Computed values

r2SCAN+rVV10 shifted to the HSE06 gap run on Na2Se2 (P6_3/mmc) finished: refractive index at 589 nm (E ⊥ c) = 1.97, refractive index along the c axis at 589 nm = 3.03
DFT (r2SCAN) run on Mn2IrSi (F-43m) finished: N(EF) with SOC = 0.59 per eV per atom, binding energy per atom relative to free atoms (SOC included) = 4.79 eV per atom
DFT (r2SCAN) run on MgAg4Ga2 (Fddd) finished: real part ε1 of the complex permittivity for 633 nm light = -20, absorptive part ε2 of the complex permittivity for 633 nm light = 27
DFT (r2SCAN) run on CaCu2O3 (Pmmn) finished: average Ca Bader charge = 1.58 e, average Cu Bader charge = 1.06 e, average O Bader charge = -1.23 e
r2SCAN+rVV10 run on CeUH2Cl4 (P-6m2) finished: average QTAIM atomic volume of Ce = 18.6 Å³, average QTAIM atomic volume of U = 20.0 Å³, average QTAIM atomic volume of H = 7.5 Å³, average QTAIM atomic volume of Cl = 29.8 Å³
r2SCAN+rVV10 run on BaHgSbH (P3m1) finished: average QTAIM atomic volume of Ba = 27.7 Å³, average QTAIM atomic volume of Hg = 27.2 Å³, average QTAIM atomic volume of Sb = 37.5 Å³, average QTAIM atomic volume of H = 9.3 Å³
DFT (r2SCAN) run on SrMgAg4 (F-43m) finished: ε2 at 0.5 eV excluding the intraband (Drude) term = 97, ε2 at 0.75 eV excluding the intraband (Drude) term = 40, ε2 at 1 eV excluding the intraband (Drude) term = 25, ε2 at 1.25 eV excluding the intraband (Drude) term = 17, ε2 at 1.5 eV excluding the intraband (Drude) term = 18, ε2 at 2 eV excluding the intraband (Drude) term = 8.3
r2SCAN+rVV10 run on Cs3Ag3Bi2 (R-3m) finished: heat of formation = -0.3 eV per atom
r2SCAN shifted to the HSE06 gap run on Gd7LuO12 (I2_12_12_1) finished: direct absorption onset at α = 1 μm⁻¹ = 5.30 eV, calculated onset energy in excess of the band gap Eg = 0.10 eV, direct absorption onset at α = 10 μm⁻¹ = 5.92 eV, α at 589 nm (direct transitions only) = 0.00 per μm, ideal PCE at 0.5 μm absorber thickness (direct transitions only) = 0.0 %
r2SCAN+rVV10 run on RuBr3F (P2/c) finished: resistivity–mean free path product along the worst axis = 266 ×10⁻¹⁶ Ω m²
DFT (r2SCAN) run on SrInAlGe2 (P3m1) finished: real part ε1 of the complex permittivity for 633 nm light = 21, absorptive part ε2 of the complex permittivity for 633 nm light = 17
r2SCAN+U run on Ba2Ti2O5 (Pmmm) finished: V/N = 14 Å³/atom
r2SCAN shifted to the HSE06 gap run on TaSbO4 (Cmc2_1) finished: n∞ = 2.20, high-frequency relative permittivity = 4.84, real part of the complex refractive index at 589 nm = 2.27, long-wavelength Δn = 0.025, birefringence at 589 nm = 0.034, Abbe no. = 23 [measured: TaSbO4 (stibiotantalite, Pna21): refractive index = 2.39 (single crystal, at 589 nm, least principal value), size of the birefringence = 0.08 (single crystal, at 589 nm)]
DFT (r2SCAN) run on ScNbCr4 (F-43m) finished: magnitude of the Nb quadrupole coupling constant = 19.5 MHz, highest ν_NQR(Nb) = 3.20 MHz, principal component of the electric field gradient at the chromium site = -1.58 ×10²¹ V/m², Cr quadrupolar asymmetry parameter ηQ = 0.78, magnitude of the Cr quadrupole coupling constant = 5.73 MHz, highest ν_NQR(Cr) = 3.14 MHz
r2SCAN+rVV10 run on Ra2CdO2Cl2 (C2/m) finished: electron effective mass along b = 0.37 m_e, effective mass of electrons along the crystallographic c axis = 0.39 m_e, conduction-band effective mass along the bc-plane normal = 0.42 m_e
r2SCAN + spin-orbit coupling run on Li4AlRh3O8 (R-3m) finished: spin splitting of the valence band = 0.00 meV, α (VB spin splitting) = 0.00 eV Å, magnitude of the conduction-band spin splitting = 0.00 meV, spin-splitting parameter α of the conduction band = 0.00 eV Å